Calculated properties

* MoMnCo₂ [P4₂/mmc]: r2SCAN net moment 0.00 μB/atom
* HgGaBiSe [P6₃mc]: r2SCAN+rVV10 net moment 0.00 μB/atom
* La2BN3 [Pmmn]: r2SCAN net moment 0.00 μB/atom
* CrNi₂Ir [Pmma]: r2SCAN net moment 0.00 μB/atom
* CaMn₃Ge [I4/mmm]: r2SCAN (remark: the magnetic order is undecided) net moment 0.00 μB/atom
* Ca₃CSe [Cm]: r2SCAN net moment 0.00 μB/atom
* Cu₅MnO₄ [Immm]: r2SCAN+U net moment 0.40 μB/atom
* CuSnP [R3m]: HSE06+D3 net moment 0.00 μB/atom
* Ag₃(HSeO₄)(SeO₄) [P1]: r2SCAN net moment 0.00 μB/atom
* K₂CoO₃ [P2₁/m]: r2SCAN net moment 0.00 μB/atom
* MgTi₂Te₄ [Fd-3m]: r2SCAN+rVV10 net moment 0.29 μB/atom
* La₅P₃Te [C2/m]: HSE06 net moment 0.10 μB/atom